Simulation summary

Formula  Space group  Functional  Remark  Result
Cu3BaSb2  #12  r²SCAN  -  PDOS(E_F) of barium 5d orbitals per eV per atom of Ba 0.22; PDOS(E_F) of copper 3d orbitals per eV per atom of Cu 0.10; PDOS(E_F) of antimony 5s orbitals per eV per atom of Sb 0.024; PDOS(E_F) of antimony 5p orbitals per eV per atom of Sb 0.44
Ti3Co2Si3  Cmcm  r²SCAN  -  K_0 172 GPa
PuCe3Rb4Te8  #166  r2SCAN+rVV10  -  d_NN(Pu–Te) 3.18 Å; d_NN(Ce–Te) 3.21 Å; d_NN(Rb–Te) 3.64 Å
KCu3O(SO4)2Cl  Pnma  r²SCAN  -  effective mass of electrons along the crystallographic b axis 6.8 m_e; effective electron mass in the c direction 6.8 m_e
Cu2Pd3V  #123  r²SCAN  -  average partial charge on vanadium by Bader partitioning 1.07 e; average partial charge on palladium by Bader partitioning -0.50 e; average partial charge on copper by Bader partitioning 0.22 e
PrAs2  #14  GW (G0W0 from HSE06)  4f levels left out  computed band gap 0.45 eV
HgLa2S4  #12  r2SCAN+rVV10  -  VB1–VB2 splitting 0.07 eV
VFeCl6  #15  r2SCAN+U+rVV10  -  m*_DOS,h 17 m_e; N_v at room temperature 1.8e+21 cm⁻³; splitting between the top valence band and the next same-spin band 0.03 eV
NbTlRbBr6  #15  r2SCAN+rVV10  -  N_v at room temperature 2.7e+20 cm⁻³; splitting between the top valence band and the next same-spin band 0.00 eV; energy separation between the spin-up and spin-down valence-band maxima 1.62 eV
SnCo2La6  #12  r²SCAN  -  cell volume per atom 29.0 Å³ per atom
InCo6La12  #204  r²SCAN  -  paramagnetic Curie–Weiss temperature 199 K
In6TeO12  R-3  r²SCAN  -  shear modulus 65.8 GPa; E 175 GPa; Poisson ratio 0.33; mass density 7.16 g/cc; modulus of hydrostatic compression 171 GPa; universal elastic anisotropy (A_U) 0.60